- Cs2HfBr5I [I4mm]: rev-vdW-DF2 (remark: doubtful) CBM effective mass 1.36 m₀